TaW3N4 [Amm2] by PET-OMAD-S (machine-learned potential) -> energy of formation -0.57 eV per atom
NbTaLi2O6 [R-3], (0001)-plane biaxial strain: +3% by GGA-PBE -> lattice constant a 5.367 Å, lattice constant c 13.58 Å, density 5.646 g/cm³, mean distance to the nearest neighbour 2.026 Å, shortest distance from Ta to its first shell of neighbours 2.008 Å, longest distance from Ta to its first shell of neighbours 2.008 Å
ZnPbNCl [P3m1], (0001)-plane biaxial strain: +1.5% by rev-vdW-DF2 -> lattice constant a 3.640 Å, lattice constant c 8.111 Å, density 5.745 g/cm³, mean distance to the nearest neighbour 2.134 Å, shortest distance from Cl to its first shell of neighbours 2.462 Å, longest distance from Cl to its first shell of neighbours 2.462 Å
Cd4YSbO4 [P4/mmm], 5 GPa by GGA-PBE -> lowest optical phonon at the zone centre (negative if imaginary) 10.09 cm⁻¹
MoNbW2Ge2Si6 [Pm], (001)-plane biaxial strain: -2% by GGA-PBEsol -> density of states within about 0.4 eV of the Fermi level 0.232 states/eV per atom, energy relative to the unstrained cell 16.95 meV/atom, mean in-plane stress, positive in tension -9.914 GPa
Sn2CuAu [P-3m1], -3% uniaxial deformation along [1-100] by PET-MAD-S 1.6 (machine-learned potential) -> volume 20.5 Å³ per atom
Ga3P2As [Imm2] by GGA-PBE -> volume 21.8 Å³ per atom
SnSeS, 2D sheet by LDA -> electron affinity 5.52 eV
MoWPb2O8 [I-4] by PET-OMat-S (machine-learned potential) -> bulk modulus 66 GPa
MoWS3Se [Cm], (100)-plane biaxial strain: +1.5% by HSE06@PBE -> theoretical band gap 1.00 eV
YNbO4 [I-4m2] by MACE-MPA-0 (machine-learned potential) -> energy of formation -3.17 eV per atom
Sn4ZnMgO10 [Amm2], (001)-plane biaxial strain: +2% by GGA-PBEsol -> mean electron mass 0.24 electron masses
Mn2Cu3 [I4/mmm], +1% uniaxial strain along [100] by MACE-MPA-0 (machine-learned potential) -> volume 13.1 Å³ per atom
rock-salt ScN [Fm-3m], +2.4% uniaxial strain along [110], other dimensions held by SCAN -> energy relative to the unstrained cell 6.435 meV/atom, uniaxial stress, positive in tension 9.335 GPa
Cu2Se [Pn-3m] by GGA-PBE (remark: doubtful) -> longitudinal speed of sound in a polycrystal 3.296 km/s, transverse speed of sound in a polycrystal 0.568 km/s, elastic Debye temperature 67.15 K [experiment: Cu2Se (α, Fm-3m): Debye temperature = 235 K]
InGaTe2, sheet by GGA-PBE (remark: doubtful) -> ionization potential 5.33 eV
SnHfSr2O6 [Fm-3m] by GGA-PBE -> energy of formation -2.81 eV per atom
MoIrSe4 [P2/m] by rVV10 -> energy of formation -0.19 eV per atom
Sr2HfFeO6 [Fm-3m], spins ferromagnetic by r²SCAN -> volume 12.1 Å³ per atom
α-CaF2 by TASK -> theoretical band gap 10.25 eV [experiment: band gap = 12.2 eV]
KO3Br [R3m] by GW (G₀W₀@PBE) -> theoretical smallest direct gap 5.972 eV
SnAl2CdO6 [P-3m1] by PBEsol+D3(BJ) (remark: doubtful: it includes the strain energy of another functional's geometry) -> energy of formation -2.09 eV per atom
Sn4RuMg [I4/mcm], (001)-plane biaxial strain: +2.4% by GGA-PBE -> strain normal to the (001) plane -1.104 %
cubic FeBaO3, (001)-plane biaxial strain: +0.5% by GGA-PBEsol -> density of states within about 0.2 eV of the Fermi level 0.216 states/eV per atom, spin polarisation near the Fermi level -14.99 %, largest spin moment on one atom 2.735 μB, energy relative to the unstrained cell 0.542 meV/atom, mean in-plane stress, positive in tension 1.372 GPa